Computed values

BaCu2Si2 (Cmcm) by r2SCAN -> resistivity times mean free path along worst axis 28.6 ×10⁻¹⁶ Ω m²
Tl3Zn2MnF9 (P-3m1) by r2SCAN+U -> net moment 0.00 μB/atom
C16H11ClN2OS2 (P-1) by r2SCAN+rVV10 -> electron density of states mass 5.9 m_e, effective density of conduction states at 300 K 3.6e+20 per cm³, distance to the next conduction band 0.11 eV, hole mass 20 m_e, hole density of states mass 12 m_e, effective density of valence states at 300 K 1.1e+21 per cm³
RhSb (P6_3/mmc, hexagonal) by r2SCAN -> resistivity times mean free path along worst axis 14.8 ×10⁻¹⁶ Ω m²
La2CoIr4As3 (P-4m2, tetragonal) by r2SCAN -> net moment 0.25 μB/atom
CoTiS2 (Pnma, orthorhombic) by r2SCAN -> largest spin moment within a sphere 1.21 μB, best other order less best altermagnet -16 meV per magnetic atom
Ba2AgSbO6 (I4/m, tetragonal) by r2SCAN -> distance to the next valence band 0.00 eV
C13H18N2O7 (P1, triclinic) by HSE06 -> theoretical least direct gap 5.00 eV, theoretical band gap with spin-orbit coupling 4.94 eV